Calculations on Mo3Co (Pm-3n) with EAM (force field) yield a VRH shear modulus G of 95.37 GPa, an E_Hill of 247.5 GPa, an elastic stiffness constant C11 of 389.8 GPa, an elastic stiffness constant C12 of 110.8 GPa, an elastic stiffness constant C44 of 73.62 GPa and a Voigt-Reuss-Hill Poisson ratio ν_VRH of 0.298. With DFT (PBEsol), we obtain for ScHfB4 (Immm) a vL (polycrystal) of 8.494 km s⁻¹, a transverse elastic wave velocity in the polycrystal of 5.581 km s⁻¹ and a Debye temperature from elastic constants of 851.7 K. With DFT (PBEsol), we obtain for Al3PSb2 (P3m1) (under 1.5 GPa pressure) an a-axis lattice constant of 4.153 Å, a lattice parameter c of 10.21 Å, a crystallographic density Dx of 3.868 g/cm³, a mean NN distance of 2.494 Å, a shortest center-to-vertex distance in the Sb coordination polyhedron of 2.589 Å and a first-shell Sb bond distance (max.) of 2.636 Å. When unstrained CaO (NaCl type, Fm-3m) is measured, the smallest direct gap is 6.88 eV (single crystal, 2 K, direct gap at X point). With BLYP+D3, we obtain for CaO (calcia) (-1% equibiaxial strain in (110)) a calculated direct gap Eg,dir of 4.057 eV. Calculations on SrMnIrP2 (I-4m2) with PET-OMat-S (machine-learned potential) yield a lowest zone-center optical phonon frequency (negative if imaginary) of 91.65 cm-1. With r2SCAN meta-GGA, we obtain for Au2Ga2SeS3 (Cm) a mean nearest-neighbour (NN) distance of selenium for a coordination number of 3 of 2.460 Å and a mean nearest-neighbour (NN) distance of sulfur for a coordination number of 3 of 2.345 Å. Calculations on Ba2TiOS3 (Immm) with PBEsol+U yield a cell volume per atom of 22.0 Å³ per atom. Calculations on PbCu2O3 (Cmmm) with DFT (PBEsol) (remark: without LO-TO splitting) yield a highest optical phonon frequency at Γ of 582 cm-1. Calculations on AlVO4 (C2/m) with HSE06 hybrid DFT yield a mean distance d_avg of the 6 nearest atoms from the Al site of 1.910 Å. With MACE-MPA-0 (machine-learned potential), we obtain for CsNaCdO2 (C2/m) a cell volume per atom of 20.1 Å³ per atom. With PBEsol+U+D3(BJ)-ATM, we obtain for LuScCu2O2Te2 (P4mm) a me* of 1.69 m_0. Calculations on BaSrAuSb (F-43m) with MACE-MPA-0 (machine-learned potential) (remark: without LO-TO splitting) yield a highest optical phonon frequency at Γ of 99 cm-1. Calculations on Cd5S2SeTe2 (C2/m) with r2SCAN meta-GGA yield a heat of formation of -0.56 eV/atom. Measurements on unstrained ZnSe (zincblende, F-43m) find a band gap of 2.7 eV (298 K). With PBEsol+D3, we obtain for ZnSe (zinc monoselenide) ([111] axis strained uniaxially by +3%) a calculated direct gap Eg,dir of 0.935 eV. With PET-OMat-S (machine-learned potential), we obtain for MnRhPtZn (F-43m) a VRH shear modulus G of 72.67 GPa, an E_Hill of 191.4 GPa, an elastic stiffness constant C11 of 230.8 GPa, an elastic stiffness constant C12 of 145.5 GPa, an elastic stiffness constant C44 of 103.8 GPa and a Voigt-Reuss-Hill Poisson ratio ν_VRH of 0.317. Calculations on Ta2W4Nb (R-3m) with PET-MAD-S 1.6 (machine-learned potential) yield an elastic stiffness constant C44 of 76.96 GPa, a Voigt-Reuss-Hill Poisson ratio ν_VRH of 0.311, a vL (polycrystal) of 4.187 km s⁻¹, a transverse elastic wave velocity in the polycrystal of 2.194 km s⁻¹ and a Debye temperature from elastic constants of 285.5 K. With MACE-MPA-0 (machine-learned potential), we obtain for CoPdSn4 (P4/mmm) a cell volume per atom of 21.8 Å³ per atom. Calculations on Ca2PoTe (P4/mmm) with revTPSS yield a cell volume per atom of 33.6 Å³ per atom. With HSE06+BSE, we obtain for NaNO3 (nitrate of soda) (Pmmn) a binding energy Eb of the lowest-energy direct exciton of 4.324 eV. Calculations on Rb2ZnGeSe4 (I-42m) with TM yield a heat of formation of -0.86 eV/atom. Calculations on Sc2CuSi2 (P4/mbm) with PET-OMAD-S (machine-learned potential) yield a B0 of 102 GPa. With HSE06 hybrid DFT, we obtain for LiLaCoAl2 (P4/mmm) a DOS near EF (about ±0.2 eV) of 0.414 states/eV per atom. With HSE12s, we obtain for MnInAl (P42/mmc) (remark: not the ground state; doubtful) a lowest zone-center optical phonon frequency (negative if imaginary) of -35.32 cm-1. With HSE06 hybrid DFT, we obtain for InBiO2 (P6_3/mmc) (-3.6% equibiaxial strain in (11-20)) (remark: doubtful) a strain energy Es of 35.29 meV per atom. Calculations on CsK2Nb3O9 (P3m1) with DFT (PBEsol) yield a me* of 1.02 m_0. In experiments on Mo (Im-3m), the bulk modulus is 263 GPa (bcc, polycrystal). With r2SCAN meta-GGA, we obtain for Mo (molybdenum) a B0 of 273 GPa. With r2SCAN meta-GGA, we obtain for monoclinic HfO2 (P21/c) (remark: doubtful: two programs disagree under PBEsol) a mean NN distance of 2.066 Å and a shortest center-to-vertex distance in the Hf coordination polyhedron of 2.033 Å. Calculations on RuSbS (P21/c) with DFT (PBEsol) yield a cell volume per atom of 18.1 Å³ per atom. With r2SCAN meta-GGA, we obtain for Ga2BAlN3Sb (Pm) (keeping the Ga2BAlN3As lattice) a DOS near EF (about ±0.2 eV) of 0.045 states/eV per atom. With r2SCAN meta-GGA, we obtain for Al4NAs3 (Amm2) a DOS near EF (about ±0.2 eV) of 0.071 states/eV per atom. Calculations on B4PAsSb2 (Pmm2) with r2SCAN+D4 yield a cell volume per atom of 15.1 Å³ per atom. With HSE06 hybrid DFT, we obtain for Pd4CuSi3 (P4/mmm) a DOS near EF (about ±0.2 eV) of 0.307 states/eV per atom.